Crystal & Case & Method & Remark & Result \\
\hline
amorphous GaZnO_x (Ga/Zn = 1/5) & O atom (bonded to 1 Ga and 3 Zn; 3.65 Å from the defect) at interstitial H (charge +1; as a hydroxyl; nearest metals Zn at 2.4 Å, Zn at 2.6 Å, Zn at 3.1 Å, Ga at 3.1 Å and Zn at 3.1 Å) & LAK on r2SCAN geometries & such values missed their lab check; a learned potential made the glass & NQCC C_Q for ¹⁷O 1.73 MHz \\
amorphous InZnO_x (In/Zn = 5/1) & O atom (bonded to 2 In and 2 Zn; to 1 In and 2 Zn without the defect; 3.66 Å from the defect) at interstitial H (charge -1; as a hydroxyl; nearest metals In at 2.4 Å, Zn at 2.5 Å, In at 2.7 Å, In at 2.9 Å and In at 2.9 Å) & DFT (r2SCAN) & such values missed their lab check; a learned potential made the glass; it may ionize in a larger cell; metals trap two of the electrons, and in HSE06 such forms are almost never as stable as charge +1 & NQCC C_Q for ¹⁷O 2.03 MHz; η_Q 0.52 \\
amorphous InGaO_x (In/Ga = 2/1) & O atom (bonded to 4 In; 3.74 Å from the defect) at interstitial H (charge +1; as a hydroxyl; nearest metals Ga at 2.4 Å, Ga at 2.4 Å, Ga at 2.4 Å, In at 2.8 Å and In at 2.9 Å) & DFT (r2SCAN) & such values missed their lab check; a learned potential made the glass & NQCC C_Q for ¹⁷O -1.64 MHz; η_Q 0.45 \\
non-crystalline In–Ga–Zn oxide with [In]:[Ga]:[Zn] = 1:4:1 & O atom (bonded to 2 Ga and 1 Zn at 1.82 to 2.00 Å), undefected host, quenched structure no. 5 & HSE06 on r2SCAN geometries & such values missed their lab check; a learned potential made the glass & NQCC C_Q for ¹⁷O 6.00 MHz \\
amorphous Ga-Zn oxide (Ga:Zn = 2:1) & O atom (bonded to 2 Ga and 1 Zn at 1.79 to 1.90 Å), defect-free, quenched sample 4 & DFT (r2SCAN) & such values missed their lab check; a learned potential made the glass & NQCC C_Q for ¹⁷O 5.53 MHz; η_Q 0.45 \\
non-crystalline In–Ga–Zn oxide with [In]:[Ga]:[Zn] = 3:1:1 & O atom (bonded to 3 In; 2.78 Å from the defect) at interstitial H (charge -1; as a hydroxyl; nearest metals Ga at 2.5 Å, In at 2.6 Å, In at 2.6 Å, Ga at 2.6 Å and In at 3.1 Å) & HSE06 on r2SCAN geometries & such values missed their lab check; a learned potential made the glass; metals trap two of the electrons, and in HSE06 such forms are almost never as stable as charge +1 & NQCC C_Q for ¹⁷O 3.99 MHz \\
amorphous GaZnO_x (Ga/Zn = 5/1) & O atom (bonded to 3 Ga at 1.84 to 1.92 Å), undefected host, quenched structure no. 6 & DFT (r2SCAN) & such values missed their lab check; a learned potential made the glass & NQCC C_Q for ¹⁷O 6.69 MHz; η_Q 0.25 \\
non-crystalline In–Ga–Zn oxide with [In]:[Ga]:[Zn] = 1:2:1 & O atom (bonded to 3 Ga and 1 Zn; 3.02 Å from the defect) at interstitial H (charge -1; as H on metal; nearest metals Ga at 1.6 Å, Zn at 2.1 Å, In at 2.8 Å, Zn at 3.0 Å and Zn at 3.2 Å) & DFT (r2SCAN) & such values missed their lab check; a learned potential made the glass; usually not the lowest form at this charge & NQCC C_Q for ¹⁷O 3.87 MHz; η_Q 0.29 \\
amorphous InGaO_x (In/Ga = 3/1) & O atom (bonded to 4 In; 2.80 Å from the defect) at an O vacancy (charge +2; the missing O was bonded to 3 In and 1 Ga; nearest metals In at 2.0 Å, In at 2.0 Å, Ga at 2.2 Å, In at 2.6 Å and Ga at 3.7 Å) & HSE06 on r2SCAN geometries & such values missed their lab check; a learned potential made the glass & NQCC C_Q for ¹⁷O 6.99 MHz \\
non-crystalline In–Ga–Zn oxide with [In]:[Ga]:[Zn] = 3:2:1 & O atom (bonded to 2 In and 1 Ga; 2.87 Å from the defect) at an O vacancy with one H 2.8 Å away (charge -1; as H on metal; the missing O was bonded to 4 In; the metals nearest to the vacant site are In at 1.7 Å, In at 2.0 Å, In at 2.2 Å, In at 2.4 Å and Ga at 3.4 Å) & HSE06 on r2SCAN geometries & such values missed their lab check; a learned potential made the glass; it may ionize in a larger cell; metals trap two of the electrons, and in HSE06 such forms are almost never as stable as charge +1 & NQCC C_Q for ¹⁷O 6.02 MHz \\
non-crystalline In–Ga–Zn oxide with [In]:[Ga]:[Zn] = 1:3:6 & O atom (bonded to 1 In, 1 Ga and 2 Zn; 3.51 Å from the defect) at interstitial H (charge +1; as a hydroxyl; nearest metals Zn at 2.3 Å, Zn at 2.4 Å, Zn at 2.8 Å, Zn at 2.9 Å and In at 2.9 Å) & LAK on r2SCAN geometries & such values missed their lab check; a learned potential made the glass & NQCC C_Q for ¹⁷O 1.78 MHz \\
non-crystalline In–Ga–Zn oxide with [In]:[Ga]:[Zn] = 2:1:3 & O atom (bonded to 3 In and 1 Ga; 2.98 Å from the defect) at interstitial H (charge -1; as H on metal; nearest metals Zn at 1.6 Å, In at 1.9 Å, In at 3.1 Å, In at 3.3 Å and Zn at 3.5 Å) & DFT (r2SCAN) & such values missed their lab check; a learned potential made the glass; usually not the lowest form at this charge & NQCC C_Q for ¹⁷O 3.34 MHz; η_Q 0.57 \\
amorphous GaZnO_x (Ga/Zn = 1/2) & O atom (neighbours Zn at 1.94 Å (which has 4 O), Ga at 1.95 Å (4 O), Zn at 1.99 Å (4 O), Zn at 2.06 Å (5 O); 3.65 Å from the defect) at interstitial H (charge -1; as H on metal; nearest metals Zn at 1.7 Å, Ga at 1.7 Å, Ga at 2.7 Å, Zn at 2.8 Å and Zn at 3.1 Å) & LAK on r2SCAN geometries & such values missed their lab check; a learned potential made the glass; usually not the lowest form at this charge & NQCC C_Q for ¹⁷O 2.11 MHz; η_Q 0.57 \\
amorphous GaZnO_x (Ga/Zn = 1/1) & O atom (bonded to 2 Ga and 1 Zn at 1.84 to 1.94 Å), undefected host, quenched structure no. 8 & DFT (r2SCAN) & such values missed their lab check; a learned potential made the glass & NQCC C_Q for ¹⁷O 5.47 MHz; η_Q 0.28 \\
amorphous InZnO_x (In/Zn = 1/3) & O atom (bonded to 1 In and 3 Zn; 2.73 Å from the defect) at an O vacancy holding two H (charge 0; as two H on metals; the missing O was bonded to 1 In and 3 Zn; nearest metals In at 2.0 Å, Zn at 2.1 Å, Zn at 2.1 Å, Zn at 2.3 Å and In at 3.3 Å) & HSE06 on r2SCAN geometries & such values missed their lab check; a learned potential made the glass & NQCC C_Q for ¹⁷O -1.59 MHz \\
amorphous InGaO_x (In/Ga = 1/1) & O atom (bonded to 1 In and 2 Ga at 1.79 to 2.16 Å), undefected host, quenched structure no. 8 & DFT (r2SCAN) & such values missed their lab check; a learned potential made the glass & NQCC C_Q for ¹⁷O 5.82 MHz; η_Q 0.37 \\
amorphous form of InGaZnO4 & O atom (bonded to 2 In, 1 Ga and 1 Zn; 2.68 Å from the defect) at an O vacancy holding two H (charge 0; as one H on metal and a hydroxyl; the missing O was bonded to 3 In; nearest metals In at 2.0 Å, In at 2.2 Å, In at 2.3 Å, Zn at 3.0 Å and In at 3.2 Å) & HSE06 on r2SCAN geometries & such values missed their lab check; a learned potential made the glass; includes a lasting rearrangement of the glass & NQCC C_Q for ¹⁷O 1.90 MHz \\
amorphous form of Ga2O3 & O atom (bonded to 3 Ga; 2.38 Å from the defect) at interstitial H (charge +1; as a hydroxyl; nearest metals Ga at 2.3 Å, Ga at 2.4 Å, Ga at 2.4 Å, Ga at 2.5 Å and Ga at 2.9 Å) & DFT (r2SCAN) & such values missed their lab check; a learned potential made the glass & NQCC C_Q for ¹⁷O 4.81 MHz; η_Q 0.59 \\
amorphous InZnO_x (In/Zn = 2/1) & O atom (bonded to 2 In and 2 Zn at 1.95 to 2.42 Å), undefected host, quenched structure no. 3 & HSE06 on r2SCAN geometries & such values missed their lab check; a learned potential made the glass; the sign means little, as η is near 1 & NQCC C_Q for ¹⁷O 1.79 MHz \\
amorphous In-Ga oxide (In:Ga = 1:5) & O atom (bonded to 2 In and 1 Ga; 3.19 Å from the defect) at interstitial H (charge -1; as H on metal; nearest metals Ga at 1.6 Å, Ga at 2.1 Å, In at 2.9 Å, Ga at 3.0 Å and Ga at 3.0 Å) & LAK on r2SCAN geometries & such values missed their lab check; a learned potential made the glass; usually not the lowest form at this charge & NQCC C_Q for ¹⁷O 4.45 MHz \\
amorphous InZnO_x (In/Zn = 1/2) & O atom (bonded to 4 Zn; 3.44 Å from the defect) at an O vacancy (charge +2; the missing O was bonded to 1 In and 3 Zn; nearest metals Zn at 2.1 Å, Zn at 2.3 Å, In at 2.6 Å, Zn at 2.9 Å and Zn at 2.9 Å) & LAK on r2SCAN geometries & such values missed their lab check; a learned potential made the glass & NQCC C_Q for ¹⁷O -1.71 MHz \\
amorphous In-Ga oxide (In:Ga = 1:2) & O atom (bonded to 1 In and 3 Ga at 1.84 to 2.38 Å), defect-free, quenched sample 8 & HSE06 on r2SCAN geometries & such values missed their lab check; a learned potential made the glass & NQCC C_Q for ¹⁷O 3.28 MHz \\
non-crystalline In–Ga–Zn oxide with [In]:[Ga]:[Zn] = 2:3:1 & O atom (bonded to 1 In and 3 Ga; 3.13 Å from the defect) at an O vacancy (charge 0; the missing O was bonded to 1 In and 2 Ga; nearest metals Ga at 1.5 Å, In at 1.9 Å, Ga at 2.4 Å, Ga at 3.3 Å and Ga at 3.7 Å) & LAK on r2SCAN geometries & such values missed their lab check; a learned potential made the glass & NQCC C_Q for ¹⁷O -3.08 MHz \\
non-crystalline In–Ga–Zn oxide with [In]:[Ga]:[Zn] = 3:1:2 & O atom (bonded to 1 In and 3 Zn; 3.01 Å from the defect) at an O vacancy holding two H (charge +2; as one H on metal and a hydroxyl; the missing O was bonded to 1 In and 2 Zn; nearest metals Zn at 1.9 Å, Zn at 2.0 Å, In at 2.1 Å, In at 3.3 Å and Ga at 3.4 Å) & HSE06 on r2SCAN geometries & such values missed their lab check; a learned potential made the glass; the sign means little, as η is near 1 & NQCC C_Q for ¹⁷O -2.97 MHz \\